With r2SCAN+rVV10, we obtain for the ligand transfer F* + BI3 → I* + BFI2, which hands I to a top Zn atom (originally bonded to 4 F and 1 O) on fluorinated (10-10) facet of wurtzite-phase ZnO carrying 11.9 F per square nanometre (surface unit cell of 1.34 nm²) (remark: this method missed its lab check on barriers; a higher saddle may lie on the way; the product has a lower form; the surface is metastable, as it has a lower form) an effective barrier including desorption, defined as the largest rise from any state to a later state of 0.78 eV.
Calculations on the reaction Ti(C6H6)2* → Ti(cyclo[CCHCHCHCHCH])(C6H6)* + H* on N/Ti-terminated TiN(100) with harmonic transition-state theory on RPBE//rev-vdW-DF2 (remark: the barrier may be too low, as DFT didn't follow the whole path) yield a lg(k_rev/s⁻¹) at 300 °C, site-normalised, unit coverages of 9.9 and a log10 γ at 300 °C, γ = reaction probability per gas-surface collision of -16.3.
With r2SCAN-D4/SMD//B3LYP-D4, we obtain for the rupture of the Hf–O linkage of HfF₃–OSi(OH)₃ (a molecular model of hafnium silicate) on reaction with H₃PO₄ in water (pathway with the entering group first bound to the metal, at 1 M etchant with 3 more explicit waters) (remark: this method missed its lab check; includes the metal's uptake of water; the metal may hold too few waters; forms with a further bridge, which can be much lower, were left out) a free energy of the Hf–O bond-breaking transition state TS4 relative to the isolated reactants at 25 °C of -62.8 kJ mol⁻¹.
Calculations on a complex of a substitutional Fe impurity at the Ga site and a substitutional Zn impurity at the Ga site in monoclinic Ga₂O₃ (charge +1, spin 3/2, on the Ga site with 4 O at a mean 1.84 Å and the Ga site with 6 O at a mean 2.00 Å, about C1 symmetry, nucleus: Ga with 6 O at 1.91 to 2.16 Å, 3.09 Å from the atom with the most spin) with PBEsol on HSE06 geometries (remark: the ground state is unsure; the sign means little, as η is near 1) yield a nuclear quadrupole coupling constant (NQCC) of gallium-69 of 19.7 MHz.
With DFT (r2SCAN), we obtain for interstitial C in zinc-blende GeSi in F-43m (ordered model, charge +1, 1 unpaired electron) an on-site IFC of C (softest axis) of 3.5 eV/Å², an on-site force constant of C along the intermediate principal axis of 21.3 eV/Å² and an on-site IFC of C (stiffest axis) of 28.5 eV/Å².
Calculations on one impact of a neutral 25 eV Kr atom on initially clean buckled-dimer Si(100)-p(2×2) with 13.5 F atoms added per nm² (at normal incidence onto a 0 K slab, aimed 0.1 Å from the highest Si, flight line 1.30 Å from F (height 0.8 Å above the top) and 1.50 Å from F (height 0.6 Å above the top)) with r2SCAN molecular dynamics (remark: the slab is thin for this impact; one trajectory, not a mean) yield a kinetic energy of the retained atoms at the end of the 554 fs run of 5.02 eV, a rise in the system's potential energy when the run ends at 554 fs of 9.19 eV and a time-integrated power lost through damping to the surrounding solid at the end of the 554 fs trajectory of 10.65 eV.
Calculations on an O atom (bonded to 2 In and 1 Ga; 2.96 Å from the defect) at an O vacancy holding two H (charge +2; as one H on metal and a hydroxyl; the missing O was bonded to 2 In and 1 Ga; nearest metals Ga at 1.9 Å, In at 2.2 Å, In at 2.2 Å, In at 3.4 Å and In at 3.7 Å) in amorphous indium gallium oxide with an atomic In:Ga ratio of 2:1 with LAK on r2SCAN geometries (remark: such values missed their lab check; a learned potential made the glass) yield a NQCC C_Q for ¹⁷O of 4.30 MHz.
Calculations on the etch step Cl2(g) → Cl (on 1 O) + Cl (on 1 W) (Cl2 breaking its Cl-Cl bond) on clean (001)-oriented slab of monoclinic WO₃ (surface unit cell of 1.08 nm²) with transition-state theory on RPBE//r2SCAN+rVV10 (remark: not checked against measurements) yield a log10 r (r in s⁻¹ per free site) from the gas phase at 1 Torr, 25 °C of -32.0, a log10 r (r in s⁻¹ per free site) from the gas phase at 1 Torr, 250 °C of -17.6 and a log10 r (r in s⁻¹ per free site) from the gas phase at 1 Torr, 600 °C of -9.8.